Simulation summary

HSE06 run on DyNiSi2 [#63] (remark: not the ground state) finished: total magnetic moment per atom = 1.27 Bohr magnetons per atom
WC run on Co2N [#58], (100) surface plane, slab thickness = 4.2 Å finished: total magnetic moment per atom = 0.25 Bohr magnetons per atom
r²SCAN run on LiTl2TiCl6 [#164], (10-10) surface plane, slab thickness = 17.8 Å finished: total magnetic moment per atom = 0.10 Bohr magnetons per atom
optB88-vdW run on FeNiGe4 [#65] finished: total magnetic moment per atom = 0.14 Bohr magnetons per atom
HSE06 run on CaFeSn3 [I4mm], (100) surface, 9.4 Å film (remark: doubtful: the cells may differ in a second way, such as a distortion that only some of them made, so their differences needn't come from the stated change) finished: total magnetic moment per atom = 0.49 Bohr magnetons per atom
PBEsol run on YNiO3 [Pnma] finished: total magnetic moment per atom = 0.16 Bohr magnetons per atom
PBEsol run on ZrNbFeCo3 [#160] (remark: doubtful) finished: total magnetic moment per atom = 0.40 Bohr magnetons per atom
r²SCAN run on SrFe2NAs [#63], (100) surface plane, slab thickness = 5.8 Å finished: total magnetic moment per atom = 1.08 Bohr magnetons per atom
LDA run on Sc3FeC4 [#71] finished: total magnetic moment per atom = 0.08 Bohr magnetons per atom
PBEsol run on Fe12SiGe3 [Pm-3m] finished: total magnetic moment per atom = 1.26 Bohr magnetons per atom
PBEsol run on TaMn4Al3 [#123], (110) surface plane, slab thickness = 6.3 Å finished: total magnetic moment per atom = 1.10 Bohr magnetons per atom
HSE06 run on CaFeIrP2 [#119], (100) surface plane, slab thickness = 3.9 Å (remark: doubtful: the cells may differ in a second way, such as a distortion that only some of them made, so their differences needn't come from the stated change) finished: total magnetic moment per atom = 0.60 Bohr magnetons per atom